Simulation summary

Calculations on a neutral vacancy on the cadmium sublattice in CdCs3H5 [I4/mcm, tetragonal] (36-atom supercell, referenced to the pure elements) with r²SCAN yield a formation energy E_f of 1.4 eV. With GGA-PBEsol, we obtain for VH4O2Cl2 [C2/m, monoclinic] (remark: not the ground state) a magnetic moment per atom of 0.3 μB per atom.